cubic perovskite YAlO3 (Pm-3m, no. 221) | GGA-PBE | length of lattice vector a: 3.718 angstrom | mass per unit volume: 5.294 g cm⁻³ | mean nearest-neighbour distance: 2.013 angstrom | shortest interatomic distance involving Al: 1.859 angstrom [expt.: YAlO3 (orthorhombic perovskite, Pnma): density 5.35 g/cm³]